WZrSeTe3 (P3m1) was studied in vdW-DF-cx, where its density of states within about 0.2 eV of the Fermi energy equals 0.319 states/eV per atom.

Within WC, SnGeSe4 (I-4) ((001) biaxial strain, ε = +1.5%) (remark: doubtful: it relaxed to a cell whose proportions differ from the given one's by over 8%) is found to have a volume per atom of 28.7 Å^3/atom.